Simulation summary

| compound | symmetry | case | theory | remark | result |
|---|---|---|---|---|---|
| OH-terminated anatase TiO2(001) (4.7 terminal OH nm⁻²) | - | surface Ti atom (bonded to 5 O, and to O of the adsorbate; 1.6 Å below the adsorbate-free surface's top heavy atom; Ti-O 1.69 to 2.60 Å, Ti-adsorbate O 2.02 Å) beside the adsorbed product of the step OH* + MeSO3H → O3SMe* + H2O, coverage 0.78 × 10¹⁴ cm⁻² | r²SCAN on r²SCAN+rVV10 geometries | the real surface's full reconstruction is left out; the product may have lower forms | Bader charge of Ti (ground state) 2.27 e; Bader charge of Ti (with the core hole, counting its charge) 2.09 e |
| Ta5N6 | P63/mcm | interstitial Ti atom (Ti_i) | DFT-r2SCAN | - | Bader charge of Ti 1.74 e; magnetic moment of Ti 0 μB; relaxation volume 4.5 Å³; shortest Ti-N distance 2.14 Å |
| interstitially incorporated Ti in amorphous Al3O3N | - | in the +3 charge state, mean over the most stable site of each cell | DFT-r2SCAN | a learned potential made the glass | Bader charge of Ti 1.90 e; net spin moment 1 μB |
| pristine α-Al2O3(0001) | - | Ti atom (bonded to 4 O, and to 3 O of the surface) of intact adsorbed Ti(OMe)4, coverage 0.73 × 10¹⁴ cm⁻² | r²SCAN on r²SCAN+rVV10 geometries | - | Bader charge of Ti (ground state) 2.30 e |
| bare C54-TiSi2(001) | - | surface Ti atom (bonded to 8 Si, and to Br of the adsorbate; 0.1 Å above the adsorbate-free surface's top heavy atom; one of 2 alike) beside reacted SiBr4 (split into Br2Si (on Si and Ti) and 2 × Br (on Ti)), coverage 0.64 per nm² | r²SCAN on r²SCAN+rVV10 geometries | the thin slab distorts; the surface is metastable, as it has a lower form; other products may be lower | Bader charge of Ti (ground state) 1.35 e; Bader charge of Ti (with the core hole, counting its charge) 0.95 e; range of the initial-state Ti 2p3/2 shifts over the like atoms (highest less lowest) 0.10 eV |
| ZrSi2 | Cmcm | substitutional Ti on the Si site (TiSi), lowest-energy inequivalent site | DFT-r2SCAN | - | Bader charge of Ti 0.90 e; magnetic moment of Ti 0 μB; relaxation volume 5.6 Å³; shortest Ti-Si distance 2.69 Å; shortest Ti-Zr distance 2.76 Å |
| Si(100)-(2×1), with one OH and one H on each dimer, and every OH on the same side of the row | - | Ti atom (bonded to 4 O, and to O of the surface) of intact adsorbed Ti(OMe)4, coverage 0.85 per nm² | r²SCAN on r²SCAN+rVV10 geometries | the surface is metastable, as it has a lower form; at best metastable, as a reacted form is lower | Bader charge of Ti (ground state) 2.25 e |
| clean TiN(100) | - | surface Ti atom (bonded to 5 N, and to N of the adsorbate; level with the adsorbate-free surface's top heavy atom; one of 3 alike) beside the adsorbed product of the step Ta(NtBu)(NEt2)3 → Ta(NtBu)(NEt2)2* + NEt2*, coverage 0.86 × 10¹⁴ cm⁻² | r²SCAN on r²SCAN+rVV10 geometries | the product may have lower forms | Bader charge of Ti (ground state) 1.84 e; Bader charge of Ti (with the core hole, counting its charge) 1.46 e; range of the initial-state Ti 2p3/2 shifts over the like atoms (highest less lowest) 0.41 eV |